We ran RPBE + harmonic transition-state theory on rescaled r2SCAN geometries and vibrations on interstitial H (Hᵢ) diffusion in TiAl₃ (space group #139) (no tunneling, in the fastest direction, within the (001) plane, under 1 bar of H2, as if the solution stayed dilute and no compound formed) (remark: not checked against measurements) and found that its common logarithm of the permeability coefficient in atoms per metre per second at 100 °C is 9.5, its common logarithm of the permeability coefficient in atoms per metre per second at 400 °C is 13.9 and its common logarithm of the permeability coefficient in atoms per metre per second at 800 °C is 15.9.

When NH* + * → H* + N* on Al-terminated θ-CuAl₂(001), with * a surface site is calculated with rev-vdW-DF2 (remark: not checked against measurements), the energy of reaction with all species adsorbed separately is 0.58 eV.

We ran ωB97M-V//ωB97X-D3(BJ) on the gas-phase dissociative ionization e⁻ + In(SiMe3)Cl2 → In(SiMe3)Cl⁺ (rearranged) + Cl + 2 e⁻ (remark: not checked against measurements) and found that its thermochemical threshold at 0 K is 8.91 eV.

We ran r2SCAN+rVV10 on the 5-cation-layer brookite TiO₂(001) slab in vacuum (indexed on a 9.2 × 5.4 × 5.1 Å cell, bare) (remark: this method missed its lab check) and found that its cation interlayer relaxation Δd_1,2 vs. bulk (counted from the surface inward, top and bottom averaged) is 9.1 % and its cation interlayer relaxation Δd_2,3 vs. bulk (counted from the surface inward, top and bottom averaged) is -0.4 %.

When a capacitor at V = 0 (film: wurtzite Zn₀.₆₇Mg₀.₃₃O (0001), both electrodes: NbN (111) with Nb termination) (8 cation planes thick, ordered alloy with zigzag chains of the rarer cation, rock-salt NbN strained to fit the film, single domain) is calculated with r2SCAN+rVV10 (remark: not checked against measurements; an interface reacted; carriers spilled into the film in r2SCAN+rVV10, so barriers and fields reflect a pinned band edge, not the interface), the normalized out-of-plane polarization P/P_bulk in the middle of the film is 96 %.

We ran r2SCAN on chromium on a scandium site at a coherent twin boundary (CTB) on (111) in Al₃Sc (space group #221) (remark: not checked against measurements; the reference site may not be converged) and found that its E_seg at the site nearest the fault plane, negative for binding is -0.038 eV, its minimum segregation energy among sites near the fault, negative if attractive is -0.089 eV and its Δγ per 1% of sites (dilute random solution estimate) is -0.6 mJ/m².

We ran RPBE on rescaled r2SCAN geometries on a free-standing 0.98 nm diameter [111] nanowire of CoSi (space group P213) (54 atoms per repeat, as Co27Si27) (remark: not checked against measurements; partly reconstructed from the ideal cut) and found that its excess energy with respect to bulk at 0 K is 0.599 eV/atom and its excess energy normalized by the nominal surface area at 0 K is 2.16 J m⁻².

We ran CCSD(T)//PBE0-D3(BJ) on the gas-phase reaction Lu(OMe)3 → LuH(OMe)2 + HCHO (remark: not checked against measurements) and found that its ΔrH(298 K) is 251.2 kJ/mol.

When a bilayer of H-WSTe (Te-W-S from the bottom) on MoSe2 in AbA AbA stacking (sites lettered from the bottom, anions in capitals, strained to a common lattice) is calculated with r2SCAN+rVV10 (remark: not checked against measurements), the energy measured from that of the AbA BcB registry is 63.25 meV per unit cell, the distance from the top atomic plane of the lower layer to the bottom atomic plane of the upper layer is 4.038 Å and the potential step (top vacuum minus bottom vacuum) is -1370.5 mV.

We ran HSE06 on a Si atom (bonded to 4 O at 1.60 to 1.63 Å; 5.0 Å into the amorphous SiO2 from the interface) in a stack of amorphous InGaZnO₄ capped with amorphous SiO₂ (remark: one small model of the interface) and found that its ground-state intrinsic atomic orbital charge q_IAO of Si is 1.85 e.

When a surface O atom (bonded to 2 Hf, and to Hf of the adsorbate; 0.6 Å below the adsorbate-free surface's top heavy atom; one of 2 alike) beside the adsorbed product of the step O-H* + (O)2Hf(C5H5)(NMe2)* → (O)3Hf(C5H5)* + HNMe2 (earlier: HfCp(NMe2)3 binds at O-H and loses NMe2 as HNMe2, then the grafted group loses NMe2 as HNMe2 to another O-H) on OH-terminated m-HfO₂(1̄11) (terminal OH: 2.3 nm⁻², bridging OH: 2.3 nm⁻²) (coverage 0.76 per nm²) is calculated with r2SCAN ΔSCF on r2SCAN+rVV10 geometries (remark: its lab check passed, but had no case like this; the product may have lower forms), the oxygen 1s ionisation energy referred to the adsorbate-free surface's vacuum level after calibration against a single measured line is 535.65 eV, the EB(O 1s) − EB(substrate O 1s) is 0.45 eV, the initial-state component of the O 1s binding energy shift with respect to the substrate line is 0.34 eV and the O 1s XPS shift due to final-state effects, measured from the substrate's own peak is 0.11 eV.

We ran rev-vdW-DF2//r2SCAN+rVV10 on the reaction InH* + F* + H2(g) → InH2* + HF(g) at a top In atom (originally bonded to 3 O and 3 F) on fluorinated bixbyite In2O3(111), with 3.4 F per nm² (1.78 nm² cell) (remark: not checked against measurements; a state may be metastable) and found that its reaction energy of the ligand's uptake is 1.47 eV.

We ran DD-r2SCAN on the point defect Zn(Si) in beta-Si₃N₄ (net spin 1 μB at charge -1 and 0 μB at charge -2) and found that its total mass-weighted distortion ΔQ (-1/-2) is 1.18 amu^½ Å and its largest single-atom relaxation between charge states -1 and -2 is 0.10 Å.

We ran ωB97M-V//PBE0-D3(BJ) on the gas-phase reaction Os(PF3)3 → Os(PF3)2 + PF3 (remark: this method missed its lab check; a ground state's spin is unsure) and found that its bond strength as the dissociation enthalpy at T = 298 K is 200.4 kJ/mol, its Gibbs free energy of reaction at 298 K and 1 bar is 151 kJ/mol, its Gibbs free energy of reaction at 500 K and 1 bar is 115 kJ/mol and its Gibbs free energy of reaction at 700 K and 1 bar is 79 kJ/mol.

When a Zn atom (bonded to 4 O; 3.02 Å from the defect) at interstitial H (charge -1; as a hydroxyl; nearest metals Ga at 2.3 Å, Zn at 2.5 Å, Ga at 2.7 Å, Ga at 2.8 Å and Zn at 3.0 Å) in low-density a-InGaZnO₄ (ρ = 4.75 g/cm³) is calculated with r2SCAN (remark: not checked against measurements; a learned potential made the glass; it may ionize in a larger cell; metals trap two of the electrons, and in HSE06 such forms are almost never as stable as charge +1; includes a lasting rearrangement of the glass; without the cell's charged background, about 0.2 eV higher per unit of positive charge; with the core hole its sign may differ), the initial-state Zn 1s core-level shift (CLS) from the mean Zn binding energy in the defect-free film is -0.53 eV and the initial-state ΔBE(Zn 1s) vs. the same atom without the defect is 0.20 eV.

When I in place of one Ir atom 1.8 Å below the Ir(100) surface (I relaxes off the site) is calculated with RPBE on rescaled rev-vdW-DF2 geometries (remark: the same calculation in rev-vdW-DF2 missed its lab check on pure metals; the real surface reconstructs, unlike this one; metastable, as the impurity lies over 1 eV lower away from the site), the I-for-Ir substitutional energy with μ(I) = E(HI, gas) − ½E(H₂, gas) and μ(Ir) = E(solid Ir) per atom is 4.11 eV and the energy change on moving the impurity to this site from an equivalent site 3.8 Å below the surface is -0.89 eV.